## Y2TaPd9 (P4/mmm), neutral B interstitial, 24-atom cell
TPSS results
N(E) within ~0.4 eV of EF: 0.555 states/eV per atom

## TiPdTe4 (P-3m1), Pt substituting for Pd, 1 in 4
HSEsol results
N(E) within ~0.4 eV of EF: 0.400 states/eV per atom

## P3 Tc2 (C2/m, no. 12), neutral vacancy on the P sublattice (site 3 of 3), periodic cell with 30 atoms
DFT (PBEsol) results
N(E) within ~0.4 eV of EF: 0.418 states/eV per atom

## α-magnesium silver antimonide, Bi at the Sb position, 1 in every 8 substituted
DFT (r2SCAN) results
N(E) within ~0.4 eV of EF: 0.080 states/eV per atom

## ScTiSi (P4/nmm)
revTPSS results
N(E) within ~0.4 eV of EF: 0.900 states/eV per atom

## Co1 Cu2 Ru1 (P4/mmm, no. 123)
vdW-DF-cx results
N(E) within ~0.4 eV of EF: 1.220 states/eV per atom
spin polarization near the Fermi level: -35.18 %
largest local magnetic moment (spin contribution): 1.715 Bohr magnetons

## S5 Se3 Ta1 W3 (P3m1, no. 156), Nb at the W position (site 1 of 3), 1 in every 9 substituted
HSE06+D3(BJ) results
N(E) within ~0.4 eV of EF: 0.205 states/eV per atom

## Cu1 Ru3 Y2 (R-3m, no. 166), neutral vacancy on the Ru sublattice, periodic cell with 24 atoms
r2SCAN-L results
N(E) within ~0.4 eV of EF: 0.899 states/eV per atom

## K2MnI3Cl3 (Fmm2)
hybrid DFT (HSE06) results
N(E) within ~0.4 eV of EF: 0.125 states/eV per atom
spin polarization near the Fermi level: 58.32 %
largest local magnetic moment (spin contribution): 3.650 Bohr magnetons

## Ir2 Yb1 (Fd-3m, no. 227), neutral vacancy on the Ir sublattice, periodic cell with 24 atoms
DFT (PBEsol) results
N(E) within ~0.4 eV of EF: 0.879 states/eV per atom

## NpNi2 (C2/m), Zr substituting for Np, 1 in 12
DFT (PBEsol) results
N(E) within ~0.4 eV of EF: 1.862 states/eV per atom
spin polarization near the Fermi level: 1.41 %
total spin magnetic moment of the cell: 3.696 Bohr magnetons
largest local magnetic moment (spin contribution): 2.967 Bohr magnetons

## Au5Ag4Zn4 (P-1), neutral Ag vacancy, 26-atom cell
DFT (LDA) results
remark: doubtful
N(E) within ~0.4 eV of EF: 0.307 states/eV per atom

## Ir5 Mo2 Pt1 (Amm2, no. 38), Nb at the Mo position (site 2 of 2), 1 in every 8 substituted
r2SCAN+SOC results
N(E) within ~0.4 eV of EF: 0.692 states/eV per atom

## Co4 Ga8 Y1 (I4/mmm, no. 139), neutral vacancy on the Ga sublattice (14-fold site), periodic cell with 26 atoms
hybrid DFT (HSE06) results
N(E) within ~0.4 eV of EF: 0.377 states/eV per atom

## C1 Si6 V10 (P-31m, no. 162)
optB88-vdW results
N(E) within ~0.4 eV of EF: 0.717 states/eV per atom

## Ca5 P2 Sb1 (Fmmm, no. 69), S at the P position, 1 in every 8 substituted
r2SCAN+SOC results
N(E) within ~0.4 eV of EF: 0.272 states/eV per atom

## In5GaN4As2 (P1), Sn substituting for As (next to 1 Ga and 3 In), 1 in 4
HSE12 results
N(E) within ~0.4 eV of EF: 0.042 states/eV per atom

## cubic Ti3Sb
DFT (LDA) results
N(E) within ~0.4 eV of EF: 1.525 states/eV per atom

## Ca1 Cu7 O12 (Im-3, no. 204), neutral N interstitial defect, periodic cell with 40 atoms
DFT (PBEsol) results
N(E) within ~0.4 eV of EF: 0.476 states/eV per atom

## Cu1 Ir4 P3 Y2 (P-4m2, no. 115), neutral vacancy on the Cu sublattice, periodic cell with 40 atoms
vdW-DF-cx results
N(E) within ~0.4 eV of EF: 0.340 states/eV per atom

## Au12 Cu3 Mn1 (P4/mmm, no. 123), neutral antisite Au on the Cu sublattice (site 2 of 2), periodic cell with 32 atoms
DFT (r2SCAN) results
remark: doubtful
N(E) within ~0.4 eV of EF: 0.321 states/eV per atom

## Mg1 Rh1 Si2 (Cmcm, no. 63)
TM results
N(E) within ~0.4 eV of EF: 0.271 states/eV per atom

## ZrOsAs (P31m)
hybrid DFT (HSE06) results
N(E) within ~0.4 eV of EF: 0.393 states/eV per atom

## Fe1 Ir1 O4 (I4_1md, no. 109), neutral vacancy on the Fe sublattice, periodic cell with 24 atoms
mBEEF results
N(E) within ~0.4 eV of EF: 0.402 states/eV per atom
spin polarization near the Fermi level: 1.17 %
total spin magnetic moment of the cell: 2.409 Bohr magnetons
largest local magnetic moment (spin contribution): 1.842 Bohr magnetons

## Hf3Zr3C4N2 (P-3m1), O substituting for N, 1 in 6
hybrid DFT (HSE06) results
N(E) within ~0.4 eV of EF: 0.157 states/eV per atom

## TiNbCSn (P-3m1), neutral Nb-on-Ti antisite, 32-atom cell
DFT (PBEsol) results
N(E) within ~0.4 eV of EF: 0.525 states/eV per atom

## As1 Ti3 (I-4, no. 82), vanadium at the Ti position (next to 2 As and 10 Ti), 1 in every 24 substituted
DFT (PBEsol) results
N(E) within ~0.4 eV of EF: 0.898 states/eV per atom

## Al2 Cu4 Sc1 Ti1 (Fddd, no. 70), Hf at the Sc position, 1 in every 4 substituted
vdW-DF3-opt2 results
N(E) within ~0.4 eV of EF: 0.344 states/eV per atom

## Mo2 Nb1 Ta1 (P4/mmm, no. 123), W at the Mo position, with 25% tungsten
DFT (r2SCAN) results
N(E) within ~0.4 eV of EF: 0.712 states/eV per atom

## P4 Rh6 Yb1 (P3, no. 143), S at the P position (9-fold site), 1 in every 12 substituted
DFT (PBEsol) results
N(E) within ~0.4 eV of EF: 1.706 states/eV per atom

## YPo (Fm-3m)
LDA+SOC results
N(E) within ~0.4 eV of EF: 0.688 states/eV per atom

## β-Ti3Au
r2SCAN+SOC results
N(E) within ~0.4 eV of EF: 0.997 states/eV per atom